DFT results

| crystal | symmetry | method | result | measured |
|---|---|---|---|---|
| Cm2GeMoO8 | I-4 | r2SCAN shifted to the HSE06 gap | zero-frequency electronic refractive index 2.14; ε_inf 4.60; refractive index n (λ = 589 nm) 2.21; long-wavelength birefringence 0.082; birefringence Δn at 589 nm 0.096; Abbe's number 24 | - |
| NaCaCeF6 | P3 | r2SCAN+U shifted to the HSE06 gap | zero-frequency electronic refractive index 1.49; ε_inf 2.22; refractive index n (λ = 589 nm) 1.50; long-wavelength birefringence 0.010; birefringence Δn at 589 nm 0.011; Abbe's number 110 | - |
| MgV2Ir3Sb3 | Cc | r2SCAN shifted to the HSE06 gap | zero-frequency electronic refractive index 4.20; ε_inf 17.7; refractive index n (λ = 589 nm) 5.59; long-wavelength birefringence 0.039; birefringence Δn at 589 nm 0.306; direct absorption onset at α = 1 μm⁻¹ 1.45 eV | - |
| InCrSe3 | P21/m | r2SCAN+rVV10 shifted to the HSE06 gap | zero-frequency electronic refractive index 3.22; ε_inf 10.4; refractive index n (λ = 589 nm) 3.99; long-wavelength birefringence 0.225; birefringence Δn at 589 nm 0.475; direct absorption onset at α = 1 μm⁻¹ 1.56 eV | - |
| BaBi2US6 | R-3 | r2SCAN+rVV10 shifted to the HSE06 gap | zero-frequency electronic refractive index 2.40; ε_inf 5.75; refractive index n (λ = 589 nm) 2.54; long-wavelength birefringence 0.050; birefringence Δn at 589 nm 0.078; direct absorption onset at α = 1 μm⁻¹ 2.56 eV | - |
| NbON | C2/m | r2SCAN shifted to the HSE06 gap | zero-frequency electronic refractive index 2.72; ε_inf 7.39; refractive index n (λ = 589 nm) 2.94; long-wavelength birefringence 0.508; birefringence Δn at 589 nm 0.690; Abbe's number 8.9 | - |
| KCrP2Se7 | C2 | r2SCAN+rVV10 shifted to the HSE06 gap | zero-frequency electronic refractive index 2.56; ε_inf 6.56; refractive index n (λ = 589 nm) 2.88; long-wavelength birefringence 0.216; birefringence Δn at 589 nm 0.368; direct absorption onset at α = 1 μm⁻¹ 2.40 eV | - |
| CaBiAlO4 | Cmcm | r2SCAN shifted to the HSE06 gap | zero-frequency electronic refractive index 2.08; ε_inf 4.31; refractive index n (λ = 589 nm) 2.16; long-wavelength birefringence 0.074; birefringence Δn at 589 nm 0.069; Abbe's number 16 | - |
| Ba3CaPa2N6 | C2/m | r2SCAN shifted to the HSE06 gap | zero-frequency electronic refractive index 2.64; ε_inf 6.97; refractive index n (λ = 589 nm) 2.98; long-wavelength birefringence 0.045; birefringence Δn at 589 nm 0.067; direct absorption onset at α = 1 μm⁻¹ 1.47 eV | - |
| seligmannite (PbCuAsS3) | - | r2SCAN shifted to the HSE06 gap+SOC | zero-frequency electronic refractive index 2.89; ε_inf 8.33; refractive index n (λ = 589 nm) 3.41; long-wavelength birefringence 0.049; birefringence Δn at 589 nm 0.176; direct absorption onset at α = 1 μm⁻¹ 1.87 eV | - |
| CaCoO3 | P21/m | r2SCAN+U shifted to the HSE06 gap | zero-frequency electronic refractive index 2.83; ε_inf 8.03; refractive index n (λ = 589 nm) 3.81; long-wavelength birefringence 0.604; birefringence Δn at 589 nm 1.657; direct absorption onset at α = 1 μm⁻¹ 2.15 eV | - |
| Na2TlSbCl6 | R3 | r2SCAN shifted to the HSE06 gap+SOC | zero-frequency electronic refractive index 1.93; ε_inf 3.74; refractive index n (λ = 589 nm) 2.01; long-wavelength birefringence 0.017; birefringence Δn at 589 nm 0.020; Abbe's number 15 | - |
| M-SbOF | - | r2SCAN+rVV10 shifted to the HSE06 gap | zero-frequency electronic refractive index 1.95; ε_inf 3.79; refractive index n (λ = 589 nm) 2.00; long-wavelength birefringence 0.071; birefringence Δn at 589 nm 0.081; Abbe's number 26 | - |
| C14H22N2Sn | Cmcm | r2SCAN+rVV10 shifted to the HSE06 gap | zero-frequency electronic refractive index 1.83; ε_inf 3.35; refractive index n (λ = 589 nm) 1.93; long-wavelength birefringence 0.308; birefringence Δn at 589 nm 0.439; direct absorption onset at α = 1 μm⁻¹ 3.05 eV | - |
| Ag5Sc2F12 | C2/m | r2SCAN shifted to the HSE06 gap | zero-frequency electronic refractive index 1.80; ε_inf 3.26; refractive index n (λ = 589 nm) 1.81; long-wavelength birefringence 0.179; birefringence Δn at 589 nm 0.331; direct absorption onset at α = 1 μm⁻¹ 1.71 eV | - |
| Cs3Pb2Cl4F3 | Imm2 | r2SCAN+rVV10 shifted to the HSE06 gap | zero-frequency electronic refractive index 1.75; ε_inf 3.05; refractive index n (λ = 589 nm) 1.79; long-wavelength birefringence 0.146; birefringence Δn at 589 nm 0.179; Abbe's number 23 | - |
| K3CmSi2O7 | P63/mmc | r2SCAN shifted to the HSE06 gap | zero-frequency electronic refractive index 1.61; ε_inf 2.60; refractive index n (λ = 589 nm) 1.63; long-wavelength birefringence 0.005; birefringence Δn at 589 nm 0.006; Abbe's number 59 | - |
| C33H34BLiN2O6 | P1 | r2SCAN+rVV10 shifted to the HSE06 gap | zero-frequency electronic refractive index 1.72; ε_inf 2.97; refractive index n (λ = 589 nm) 1.76; long-wavelength birefringence 0.186; birefringence Δn at 589 nm 0.206; Abbe's number 26 | - |
| Na2AgPaS4 | P2/m | r2SCAN shifted to the HSE06 gap | zero-frequency electronic refractive index 2.45; ε_inf 6.01; refractive index n (λ = 589 nm) 2.94; long-wavelength birefringence 0.363; birefringence Δn at 589 nm 0.870; direct absorption onset at α = 1 μm⁻¹ 1.94 eV | - |
| Ag2HPO4 | P3112 | r2SCAN shifted to the HSE06 gap | zero-frequency electronic refractive index 1.83; ε_inf 3.35; refractive index n (λ = 589 nm) 1.87; long-wavelength birefringence 0.013; birefringence Δn at 589 nm 0.017; Abbe's number 30 | Ag2HPO4 (phase not stated): refractive index = 1.8036 (at 589 nm, greatest principal value) |
| Ca3BiP | C2/m | r2SCAN+rVV10 shifted to the HSE06 gap | zero-frequency electronic refractive index 3.08; ε_inf 9.48; refractive index n (λ = 589 nm) 4.09; long-wavelength birefringence 0.053; birefringence Δn at 589 nm 0.219; direct absorption onset at α = 1 μm⁻¹ 1.70 eV | - |
| RbCuCl4 | C2/c | r2SCAN+rVV10 shifted to the HSE06 gap | zero-frequency electronic refractive index 2.15; ε_inf 4.63; refractive index n (λ = 589 nm) 2.93; long-wavelength birefringence 0.416; birefringence Δn at 589 nm 0.946; direct absorption onset at α = 1 μm⁻¹ 1.90 eV | - |
| Pr2GeI2 | P-3m1 | r2SCAN+rVV10 shifted to the HSE06 gap | zero-frequency electronic refractive index 3.68; ε_inf 13.6; refractive index n (λ = 589 nm) 2.09; long-wavelength birefringence 1.135; birefringence Δn at 589 nm 1.251; direct absorption onset at α = 1 μm⁻¹ 0.68 eV | - |
| Rb2CaPbCl6 | P21/c | r2SCAN shifted to the HSE06 gap+SOC | zero-frequency electronic refractive index 1.75; ε_inf 3.08; refractive index n (λ = 589 nm) 1.79; long-wavelength birefringence 0.008; birefringence Δn at 589 nm 0.009; Abbe's number 26 | - |
| Cu3F8 | P21/c | r2SCAN shifted to the HSE06 gap | zero-frequency electronic refractive index 2.05; ε_inf 4.19; refractive index n (λ = 589 nm) 2.43; long-wavelength birefringence 0.363; birefringence Δn at 589 nm 0.734; direct absorption onset at α = 1 μm⁻¹ 2.51 eV | - |
| BaAgF4 | I4/mcm | r2SCAN shifted to the HSE06 gap | zero-frequency electronic refractive index 1.60; ε_inf 2.55; refractive index n (λ = 589 nm) 1.63; long-wavelength birefringence 0.060; birefringence Δn at 589 nm 0.078; Abbe's number 21 | - |
| pyroxene CaCoGe2O6 | - | r2SCAN+U shifted to the HSE06 gap | zero-frequency electronic refractive index 1.84; ε_inf 3.40; refractive index n (λ = 589 nm) 1.88; long-wavelength birefringence 0.050; birefringence Δn at 589 nm 0.053; Abbe's number 38 | - |
| BaPbI4 | C2/m | r2SCAN shifted to the HSE06 gap+SOC | zero-frequency electronic refractive index 2.18; ε_inf 4.77; refractive index n (λ = 589 nm) 2.36; long-wavelength birefringence 0.087; birefringence Δn at 589 nm 0.132; Abbe's number 7.5 | - |
| Ag2Sc2PuS6 | C2/m | r2SCAN shifted to the HSE06 gap | zero-frequency electronic refractive index 2.70; ε_inf 7.28; refractive index n (λ = 589 nm) 3.07; long-wavelength birefringence 0.185; birefringence Δn at 589 nm 0.309; direct absorption onset at α = 1 μm⁻¹ 1.69 eV | - |
| Mg3MnSe4 | P2/c | r2SCAN shifted to the HSE06 gap | zero-frequency electronic refractive index 2.51; ε_inf 6.28; refractive index n (λ = 589 nm) 2.65; long-wavelength birefringence 0.003; birefringence Δn at 589 nm 0.005; direct absorption onset at α = 1 μm⁻¹ 3.07 eV | - |
| C9H14CdKN3O10 | P-1 | r2SCAN+rVV10 shifted to the HSE06 gap | zero-frequency electronic refractive index 1.63; ε_inf 2.65; refractive index n (λ = 589 nm) 1.65; long-wavelength birefringence 0.113; birefringence Δn at 589 nm 0.123; Abbe's number 50 | - |
| KAgCoCl5 | C2/c | r2SCAN+U+rVV10 shifted to the HSE06 gap | zero-frequency electronic refractive index 2.45; ε_inf 5.99; refractive index n (λ = 589 nm) 1.73; long-wavelength birefringence 1.384; birefringence Δn at 589 nm 0.701; direct absorption onset at α = 1 μm⁻¹ 1.24 eV | - |